First-principles data

Q: What does r2SCAN give for CCaCuMn in P4/nmm, #129?
A: The cell volume per atom is 14.8 Å³/atom.

Q: What does r²SCAN+rVV10 give for FrRb2Au3P2 in R-3m?
A: The cell volume per atom is 29.2 Å³/atom.